Computed values

trigonal PuMn$_2$Ba$_3$O$_9$ (space group P$\bar{3}$m1, no. 164) by r2SCAN+U -> V/N 13.8 Å3/atom
monoclinic NbHf (space group P2$_1$/m, no. 11) by r²SCAN -> V/N 20.1 Å3/atom